Calculated properties

Compound & System & Method & Remark & Transition level above valence band of amorphous In2O3 (+2/+1) [eV] \\
\hline
V_O + N near the interface of a-HfO$_2$ on a-In$_2$O$_3$ & 5.4 Å into the amorphous HfO2 from interface 1 & r2SCAN meta-GGA & one site in one model; a metastable level in HSE06; the defect moves or rebonds away from this site; includes a wider rearrangement of the stack; the same calculation in HSE06 missed its lab check & 0.74 \\